| Crystal | System | Method | Remark | Result |
|---|---|---|---|---|
| loss of one H atom from adsorbed SiH3Cl to the surface, forming SiH2Cl* and H*, on Si-terminated TaSi2(10-12) | - | harmonic transition-state theory on RPBE//rev-vdW-DF2 | it probably has a faster way to split | log10 of the forward rate constant in s⁻¹ (200 °C) 13.0; log10 of the forward rate constant in s⁻¹ (300 °C) 13.1; log10 of the forward rate constant in s⁻¹ (400 °C) 13.1; log10 of the backward rate constant in s⁻¹ (300 °C, per site at unit coverages) 10.1; log10 of the reaction probability per collision from the gas (300 °C) -2.2 |
| the reaction RuH(PF2)(PF3)* → RuH(PF3)* + PF2* on Ru(0001) | - | harmonic transition-state theory on rev-vdW-DF2 | this method missed its lab check on barriers; the barrier may be too low, as DFT didn't follow the whole path; an earlier saddle may be higher | log10 of the forward rate constant in s⁻¹ (200 °C) 5.5; log10 of the forward rate constant in s⁻¹ (300 °C) 6.8; log10 of the forward rate constant in s⁻¹ (400 °C) 7.7 |
| reaction Ir(acac)3* → Ir(acac)2* + acac* on Ir(111) precovered with 1.2 acac per nm² | 1.61 nm² cell, acac: acetylacetonate | harmonic transition-state theory on rev-vdW-DF2 | this method missed its lab check on clean surfaces' barriers; the barrier may be far too high, as the path may not begin at the reactant's lowest pose; DFT didn't follow the whole path; may be too fast, as any rise to the separated fragments isn't counted | log10 of the forward rate constant in s⁻¹ (200 °C) -0.5; log10 of the forward rate constant in s⁻¹ (300 °C) 2.1; log10 of the forward rate constant in s⁻¹ (400 °C) 3.8 |
| the reaction Mo(CH2CHCHCH2)2(CH2CHCCH2)* → Mo(CH2CHCHCH2)2* + CH2CHCCH2* on Mo(110) | - | harmonic transition-state theory on optB88-vdW//rev-vdW-DF2 | the same calculation in rev-vdW-DF2 missed its lab check on barriers; only an estimate, as no saddle converged; further bonds break past the saddle | log10 of the forward rate constant in s⁻¹ (200 °C) 8.2; log10 of the forward rate constant in s⁻¹ (300 °C) 8.9; log10 of the forward rate constant in s⁻¹ (400 °C) 9.4; log10 of the backward rate constant in s⁻¹ (300 °C, per site at unit coverages) 1.1 |
| TiI4* + AlI2* -> AlI3* + TiI3* on γ-TiAl(110) with Al termination | - | harmonic transition-state theory on optB88-vdW//rev-vdW-DF2 | the same calculation in rev-vdW-DF2 missed its lab check on barriers; an adsorbed state has a lower form, perhaps behind a barrier; the path may rise further; a lower minimum lies just before the saddle; only an estimate, as no saddle converged; a reactant or product has no intact minimum; further bonds break past the saddle | log10 of the forward rate constant in s⁻¹ (200 °C, per site at unit coverages) 12.4; log10 of the forward rate constant in s⁻¹ (300 °C, per site at unit coverages) 12.4; log10 of the forward rate constant in s⁻¹ (400 °C, per site at unit coverages) 12.4 |
| Si3H8* decomposition to SiH3SiH2* + SiH3* on an Si-terminated IrSi(011) slab with axes labelled so that b < a < c | - | harmonic transition-state theory on RPBE//rev-vdW-DF2 | it probably has a faster way to split; only an estimate, as no saddle converged; the reactant is unbound in this method, so this means little | log10 of the forward rate constant in s⁻¹ (200 °C) 8.7; log10 of the forward rate constant in s⁻¹ (300 °C) 9.1; log10 of the forward rate constant in s⁻¹ (400 °C) 9.4 |
| TaNBr3* → TaNBr2* + Br* on the N-terminated ε-TaN(10-11) surface | - | harmonic transition-state theory on rev-vdW-DF2 | this method missed its lab check on barriers; no saddle was found on the path | log10 of the forward rate constant in s⁻¹ (200 °C) 13.0; log10 of the forward rate constant in s⁻¹ (300 °C) 13.1; log10 of the forward rate constant in s⁻¹ (400 °C) 13.1; log10 of the backward rate constant in s⁻¹ (300 °C, per site at unit coverages) 7.2 |
| O-transfer step from adsorbed RhO(CH2CHCHCH2) to the Rh(211) surface, RhO(CH2CHCHCH2)* → Rh(CH2CHCHCH2)* + O* | - | harmonic transition-state theory on r²SCAN+rVV10//rev-vdW-DF2 | the same calculation in rev-vdW-DF2 missed its lab check on barriers; the slab's lower magnetic state isn't used | log10 of the forward rate constant in s⁻¹ (200 °C) 9.4; log10 of the forward rate constant in s⁻¹ (300 °C) 10.1; log10 of the forward rate constant in s⁻¹ (400 °C) 10.6; log10 of the backward rate constant in s⁻¹ (300 °C, per site at unit coverages) 8.5 |
| dissociation of adsorbed CHOH into adsorbed HCO and H on the Co/Si-terminated CoSi2(110) surface | - | harmonic transition-state theory on rev-vdW-DF2 | this method missed its lab check on barriers | log10 of the forward rate constant in s⁻¹ (200 °C) 8.6; log10 of the forward rate constant in s⁻¹ (300 °C) 9.2; log10 of the forward rate constant in s⁻¹ (400 °C) 9.7; log10 of the backward rate constant in s⁻¹ (300 °C, per site at unit coverages) 5.7 |
| reaction Ni(dmap)* + H* → Ni* + Hdmap* on Ni(111) | Hdmap: 1-dimethylamino-2-propanol, dmap: 1-dimethylamino-2-propoxide | harmonic transition-state theory on rev-vdW-DF2 | this method missed its lab check on barriers | log10 of the forward rate constant in s⁻¹ (200 °C, per site at unit coverages) -4.7; log10 of the forward rate constant in s⁻¹ (300 °C, per site at unit coverages) -1.7; log10 of the forward rate constant in s⁻¹ (400 °C, per site at unit coverages) 0.5; log10 of the backward rate constant in s⁻¹ (300 °C, per site at unit coverages) 8.5 |
| elementary step cyclo[CH(SiCl3)CHCHCHCH]* → cyclo[CH(SiCl2)CHCHCHCH]* + Cl* on the Ni/Si-terminated NiSi(111) surface | - | harmonic transition-state theory on RPBE//rev-vdW-DF2 | - | log10 of the forward rate constant in s⁻¹ (200 °C) -0.5; log10 of the forward rate constant in s⁻¹ (300 °C) 1.9; log10 of the forward rate constant in s⁻¹ (400 °C) 3.5; log10 of the backward rate constant in s⁻¹ (300 °C, per site at unit coverages) -4.0; log10 of the reaction probability per collision from the gas (300 °C) -13.3 |
| H-transfer step from adsorbed CH3NCH2 to the Cu(111) surface, CH3NCH2* → CH3NCH* + H* | - | harmonic transition-state theory on rev-vdW-DF2 | this method missed its lab check on barriers | log10 of the forward rate constant in s⁻¹ (200 °C) 2.8; log10 of the forward rate constant in s⁻¹ (300 °C) 4.5; log10 of the forward rate constant in s⁻¹ (400 °C) 5.7; log10 of the backward rate constant in s⁻¹ (300 °C, per site at unit coverages) 6.9; log10 of the reaction probability per collision from the gas (300 °C) -5.7 |
| splitting of adsorbed CH2CHCCH into adsorbed CHCHCCH and one hydrogen adatom on the silicon-terminated (10-11) plane of hexagonal MoSi2 | - | harmonic transition-state theory on optB88-vdW//rev-vdW-DF2 | the same calculation in rev-vdW-DF2 missed its lab check on barriers; a much lower path may exist | log10 of the forward rate constant in s⁻¹ (200 °C) 1.5; log10 of the forward rate constant in s⁻¹ (300 °C) 3.5; log10 of the forward rate constant in s⁻¹ (400 °C) 5.0; log10 of the backward rate constant in s⁻¹ (300 °C, per site at unit coverages) 3.6; log10 of the reaction probability per collision from the gas (300 °C) 0.0 |
| loss of one H atom from adsorbed CH2 to the surface, forming CH* and H*, on Al-terminated Al3Ti(110) | - | harmonic transition-state theory on optB88-vdW//rev-vdW-DF2 | the same calculation in rev-vdW-DF2 missed its lab check on barriers | log10 of the forward rate constant in s⁻¹ (200 °C) 7.2; log10 of the forward rate constant in s⁻¹ (300 °C) 8.2; log10 of the forward rate constant in s⁻¹ (400 °C) 8.9; log10 of the backward rate constant in s⁻¹ (300 °C, per site at unit coverages) 10.1 |
| the reaction CH3CCH* → CH3CC* + H* on Al-terminated RuAl(100) | - | harmonic transition-state theory on RPBE//rev-vdW-DF2 | the program warned about an electronic state | log10 of the forward rate constant in s⁻¹ (200 °C) 2.3; log10 of the forward rate constant in s⁻¹ (300 °C) 4.2; log10 of the forward rate constant in s⁻¹ (400 °C) 5.6 |
| surface step cyclo[CH(SiH2)CHCHCHCH]* → (Cp)* + SiH2* on the Si-terminated C54-TiSi2(111) surface | - | harmonic transition-state theory on optB88-vdW//rev-vdW-DF2 | the same calculation in rev-vdW-DF2 missed its lab check on barriers | log10 of the forward rate constant in s⁻¹ (200 °C) 7.4; log10 of the forward rate constant in s⁻¹ (300 °C) 8.2; log10 of the forward rate constant in s⁻¹ (400 °C) 8.8 |